| crystal | symmetry | functional | G [GPa] | elastic modulus [GPa] |
|---|---|---|---|---|
| La$_2$Th$_6$PaS$_{10}$ | C2/m | r2SCAN meta-GGA | 38 | 101 |
| full-Heusler ScCo$_2$Ge | - | r2SCAN meta-GGA | 88 | 220 |
| Ca$_6$SnO$_8$ | Fm$\bar{3}$m | r2SCAN meta-GGA | 71 | 174 |
| CsSc$_4$B$_4$O$_2$N | R3m | r2SCAN meta-GGA | 103 | 252 |
| Ti2Ag2Al | I4/mmm | r2SCAN meta-GGA | 57 | 143 |
| Ni3In2Sb | P3m1 | DFT-LDA | 57 | 149 |
| Sc$_2$Zr$_4$GeSe$_{12}$ | C2/m | r2SCAN meta-GGA | 24 | 58 |
| InGa$_2$Sb$_2$As | Cmc2$_1$ | r2SCAN+rVV10 | 33 | 82 |
| YPd$_6$Sn | Fm$\bar{3}$m | r2SCAN meta-GGA | 59 | 156 |
| SrRh3O6 | Cmcm | r2SCAN meta-GGA | 49 | 127 |
| Co$_3$Pt | Pm$\bar{3}$m | r2SCAN meta-GGA | 101 | 260 |
| CsIr$_8$Zn$_2$Al$_4$As$_2$ | P4/mmm | r2SCAN meta-GGA | 63 | 156 |
| Sc3TaC3 | C2/m | r2SCAN+rVV10 | 112 | 269 |
| hafnium monosulfide | Fm$\bar{3}$m | r2SCAN meta-GGA | 51 | 138 |
| Na3LiSi3B9 | R-3m | r2SCAN meta-GGA | 54 | 133 |
| Sm$_5$Pt$_2$In | I4/mcm | r2SCAN meta-GGA | 17 | 47 |
| BaSrTeSe | R3m | r2SCAN+rVV10 | 23 | 58 |
| Hf$_{10}$SnO$_{21}$ | P$\bar{1}$ | DFT (PBEsol) | 81 | 210 |
| Hf2SbSe6 | P-31m | r2SCAN+rVV10 | 20 | 50 |
| LiTi2Ta6Nb10C15S6 | P31m | r2SCAN meta-GGA | 84 | 207 |
| neodymium aluminate | Cmcm | r2SCAN meta-GGA | 65 | 167 |
| Ba$_8$In$_5$Ta$_5$O$_{27}$ | P$\bar{3}$m1 | r2SCAN meta-GGA | 90 | 228 |
| Ba3NiO4 | R-3 | r2SCAN+U | 34 | 90 |
| perovskite-type YRh3B | Pm-3m | DFT (PBEsol) | 95 | 248 |
| Ta$_6$In$_3$C$_4$ | R3m | r2SCAN meta-GGA | 113 | 283 |
| KSrRu3As3 | P4/nmm | r2SCAN+rVV10 | 31 | 76 |
| GdGa18B5N24 | P1 | r2SCAN meta-GGA | 108 | 274 |
| Li3PO4 | P-43m | r2SCAN meta-GGA | 48.9 | 122 |
| Fe$_5$Co$_3$ | Im$\bar{3}$m | r2SCAN meta-GGA | 121 | 304 |
| CsScTe2 | R-3m | r2SCAN+rVV10 | 20 | 50 |
| Ac$_3$BSe$_6$ | Cmc2$_1$ | r2SCAN meta-GGA | 18 | 48 |
| calcium magnesium hafnium oxide (CaMgHf2O6) | R-3, No. 148 | r2SCAN meta-GGA | 68.5 | 178 |